Hf3TiS4Se4 (P3m1), neutral Se vacancy (site 3 of 4), 48-atom cell, from the pure elements
functional: GGA-PBE
remark: doubtful: it includes the strain energy of another functional's geometry
defect formation energy: 1.80 eV

monoclinic ZnCr2O2Se2 (Cm), Bi substitutional on Se (Bi_Se) (site 2 of 3), 1-in-8 replacement
functional: GGA-PBEsol
net spin magnetization integrated over the cell: 23 Bohr magnetons
maximum site-projected spin moment: 2.483 Bohr magnetons

trigonal SnSSe (P-3m1)
functional: PBE+D3(BJ)
a: 3.749 Å
c lattice constant: 11.79 Å
measured: a = 3.716 Å (CdI2 type (C6))

tetragonal KLaTi2O6 (I-42m)
functional: vdW-DF-cx
remark: doubtful
orientationally averaged effective hole mass (harmonic average): 1.192 m_0

Cd4ZnTe5 (Imm2), (100) surface, 4.6 Å film
functional: HSE06@PBE
ionization energy: 5.87 eV

tetragonal Mg2SnP2 (P-4m2)
functional: PW91
V/N: 21.4 Å^3/atom

WMoO6 (Pmn21), sheet, 1 layer
functional: LDA
orientationally averaged effective hole mass (harmonic average): 1.158 m_0

orthorhombic TaWMo2 (Cmm2)
functional: GGA-PBE
density of electronic states g(E) within roughly 0.2 eV on either side of the Fermi level: 0.444 states/eV per atom
mean Fermi velocity ⟨v_F⟩: 6.853 10⁵ m/s
Voigt–Reuss–Hill shear modulus: 113.9 GPa
Young's modulus E in the Hill approximation: 297.4 GPa

trigonal MgGeN2 (magnesium germanium nitride) (P3m1), (11-20) face, thickness t = 16.0 Å
functional: GGA-PBE
CBM depth below vacuum: 3.98 eV

monoclinic Ga3Sb2As (Cm)
functional: PBEsol0
computed bandgap energy: 1.21 eV

monoclinic RhCo(001) surface (C2/m), thickness t = 15.8 Å
functional: LDA
net magnetization: 1.03 μB/atom

monoclinic Ga3Al3As5P (Cm)
functional: PBE0@PBE
computed bandgap energy: 2.68 eV

monoclinic TiNbAl6 (C2/m), neutral interstitial H (H_i), calculated in a cell of 24 atoms
functional: GGA-PBEsol
density of electronic states g(E) within roughly 0.4 eV on either side of the Fermi level: 0.261 states/eV per atom

wurtzite mercury(II) sulfide(10-10) surface (P6_3mc), thickness t = 3.6 Å
functional: GGA-PBEsol
computed smallest valence-to-conduction band gap at the same k-point: 0.889 eV
measured: bulk HgS (α (cinnabar, hexagonal), P3121): band gap 2.0 eV

trigonal GaAl2PAs2(11-20) surface (P3m1), thickness t = 4.0 Å
functional: HSE06@PBE
CBM depth below vacuum: 3.42 eV

InAl2P3 (P3m1), Si substituting for Al (site 2 of 2), 1 in 8
functional: LDA
remark: doubtful: the moment doesn't fit the electron count, so bands are partly filled on this k-mesh
computed maximum gap around the Fermi energy: 0.587 eV
computed highest occupied to lowest unoccupied eigenvalue gap: 0.000 eV

tetragonal ordered Mg0.5Zn0.5O (P-4m2), Ga substitutional on Zn (Ga_Zn), 1-in-8 replacement
functional: GGA-PBE
a: 3.290 Å
c lattice constant: 4.570 Å
average of the 4 shortest interatomic distances from the doping site: 1.914 Å
change in cell volume per atom: 0.834 %

Li4V2MoWO8 (P-1)
functional: GGA-PBEsol
V/N: 8.5 Å^3/atom

AlInO3 (R3c), (11-20) surface, 10.3 Å film
functional: r²SCAN
surface energy: 1.51 J m⁻²

CrGeTe2, thin (10-10)-oriented layer, ca. 11 Å thick, in the ordered crystal's own setting
functional: GGA-PBE
density of electronic states g(E) within roughly 0.2 eV on either side of the Fermi level: 0.349 states/eV per atom
DOS spin polarization near E_F: 92.10 %
maximum site-projected spin moment: 3.654 Bohr magnetons

trigonal ZrTaC2 (P-3m1), vanadium substitutional on Zr (site 2 of 2), 1-in-9 replacement
functional: GGA-PBEsol
energy of substitution: 1.52 eV

trigonal Cd6SSe2Te3 (P3m1), neutral Se on the Te site (Se_Te) (site 3 of 3), calculated in a cell of 36 atoms
functional: GGA-PBEsol
mean outward displacement of first-shell atoms from the defect site: -0.131 Å
maximum host-atom displacement: 0.137 Å

wurtzite GaN (P63mc), (10-10) surface, 8.3 Å film
functional: PBEsol+D3
computed bandgap energy: 1.52 eV
measured: bulk GaN (P63mc): band gap 3.4 eV (bulk)

monoclinic K4Na4SiGe3As8 (C2)
functional: TPSS
computed bandgap energy: 0.86 eV